Compound; Space group; Case; Theory; Remark; Result; lab value
WMoSe2Te2; Cm; -; DFT-LDA; -; hole conductivity effective mass (directional harmonic mean) 1.775 mₑ; -
RbLi2YCl6; R-3; -; rev-vdW-DF2; doubtful; hole conductivity effective mass (directional harmonic mean) 1.677 mₑ; -
ScSe2; P-1; two-dimensional crystal, thickness of 2 layers; DFT-LDA; -; hole conductivity effective mass (directional harmonic mean) 1.110 mₑ; -
Cd3Al2GaAs3Se3; Cm; -; HSE06 hybrid DFT; -; "hole conductivity effective mass (directional harmonic mean) 0.223 mₑ; mixing enthalpy with respect to R3m CdAlAsSe and R3m CdGaAsSe 0.947 meV per atom"; -
Sn4PtS10; C2/m; two-dimensional crystal, thickness of 2 layers; r2SCAN+D3(BJ); -; hole conductivity effective mass (directional harmonic mean) 0.626 mₑ; -
CdAtCl; C2; -; HISS+SOC; doubtful; hole conductivity effective mass (directional harmonic mean) 0.721 mₑ; -
Sn3Se4S2; Cm; -; r2SCAN+D3(BJ); -; "hole conductivity effective mass (directional harmonic mean) 0.573 mₑ; mixing enthalpy with respect to R-3m SnS2 and R-3m SnSe2 7.881 meV per atom"; -
Ca4Po3Te; Pm-3m; -; GAM; -; "hole conductivity effective mass (directional harmonic mean) 0.253 mₑ; Voigt–Reuss–Hill shear modulus 18.02 GPa; polycrystalline Young's modulus (Hill) 44.76 GPa; highest zone-center phonon frequency of the computed cell 129.4 cm^-1; mixing enthalpy with respect to Fm-3m CaPo and Fm-3m CaTe 6.371 meV per atom; Poisson's ratio (Voigt–Reuss–Hill average) 0.242"; -
NaLiZnTe2; P3m1; -; r2SCAN+SOC; -; hole conductivity effective mass (directional harmonic mean) 0.374 mₑ; -
Li8Be4Sn3Ge; P-43m; -; r2SCAN meta-GGA; doubtful: the gap is so narrow that the bands may be inverted; hole conductivity effective mass (directional harmonic mean) 0.091 mₑ; -
CaMgSn2P4O16; C2/m; -; DFT (PBEsol); doubtful; hole conductivity effective mass (directional harmonic mean) 2.033 mₑ; -
GaAl2In2BP6; Cm; -; AK13; -; hole conductivity effective mass (directional harmonic mean) 0.444 mₑ; -
Zr6N6TeS2; P-31m; -; HSE06 hybrid DFT; doubtful; hole conductivity effective mass (directional harmonic mean) 0.487 mₑ; -
ScOCl; Pmmn; two-dimensional crystal, 1-layer slab; r2SCAN+D3(BJ); doubtful: two programs disagree under rVV10; hole conductivity effective mass (directional harmonic mean) 1.875 mₑ; -
Al3As2Sb; Pmn2_1; -; TASK; -; hole conductivity effective mass (directional harmonic mean) 0.316 mₑ; -
K2BaCd2Te4; C2/m; -; r2SCAN meta-GGA; doubtful; hole conductivity effective mass (directional harmonic mean) 0.689 mₑ; -
HfSn2SiO8; Immm; -; r2SCAN meta-GGA; -; "hole conductivity effective mass (directional harmonic mean) 1.625 mₑ; Voigt–Reuss–Hill shear modulus 103.7 GPa; polycrystalline Young's modulus (Hill) 269.3 GPa; mixing enthalpy with respect to Immm Sn3SiO8 and Immm Hf3SiO8 12.61 meV per atom; Poisson's ratio (Voigt–Reuss–Hill average) 0.299; polycrystalline longitudinal sound velocity 7.122 km s⁻¹"; -
Cs3KRb2S6; Imm2; -; PBEsol+D3(BJ); -; "hole conductivity effective mass (directional harmonic mean) 1.928 mₑ; highest zone-center phonon frequency of the computed cell 486.4 cm^-1; mixing enthalpy with respect to Imm2 CsRbS2 and Imm2 CsKS2 -0.473 meV per atom"; -
CsRbTe3; Cmc21; -; r2SCAN meta-GGA; -; hole conductivity effective mass (directional harmonic mean) 1.256 mₑ; -
MgCdZn2Se4; Cm; -; DFT-LDA; -; hole conductivity effective mass (directional harmonic mean) 0.221 mₑ; -
Ge2Bi2Se5; P-3m1; -; rev-vdW-DF2; -; hole conductivity effective mass (directional harmonic mean) 0.149 mₑ; -
AlGa4NP4; P1; -; TASK; -; hole conductivity effective mass (directional harmonic mean) 0.357 mₑ; -
In3GaTeSe3; Pm; two-dimensional crystal, thickness of 2 layers; DFT-LDA; -; hole conductivity effective mass (directional harmonic mean) 2.476 mₑ; -
Ag2In2GeO6; C2/m; -; DFT-LDA; -; hole conductivity effective mass (directional harmonic mean) 1.833 mₑ; -
SrAuSbTe3; P2_1/m; -; mTASK; doubtful; hole conductivity effective mass (directional harmonic mean) 0.563 mₑ; -
RbNbO3; R3m; -; DFT-LDA; -; hole conductivity effective mass (directional harmonic mean) 1.743 mₑ; -
MgZn2Al3Sb3Te3; Cm; -; SCAN+rVV10; -; "hole conductivity effective mass (directional harmonic mean) 0.218 mₑ; mixing enthalpy with respect to R3m ZnAlSbTe and R3m MgAlSbTe 1.943 meV per atom"; -
ZnSiP2; C2; -; PBEsol+D3(BJ); -; hole conductivity effective mass (directional harmonic mean) 0.267 mₑ; ZnSiP2 (I-42d): hole mass = 0.4 m_e
Be4SbAsN6; Cm; -; GLLB-SC; -; hole conductivity effective mass (directional harmonic mean) 0.752 mₑ; -
K2MgSnS4; I-42m; -; GAM; -; "hole conductivity effective mass (directional harmonic mean) 1.173 mₑ; Voigt–Reuss–Hill shear modulus 13.40 GPa; polycrystalline Young's modulus (Hill) 33.81 GPa; C11 40.21 GPa; C12 12.66 GPa; C13 7.03 GPa"; -
Al3GaPAs3; Cm; -; r2SCAN meta-GGA; -; hole conductivity effective mass (directional harmonic mean) 0.274 mₑ; -
HfSn4S9Se; Cm; two-dimensional crystal, thickness of 2 layers; r2SCAN+D3(BJ)-ATM; -; hole conductivity effective mass (directional harmonic mean) 0.315 mₑ; -